Compound; Space group; Case; Method; Surface energy [J/m2]
HoIrSi2; Cmcm; (110) surface; DFT (r2SCAN); 1.59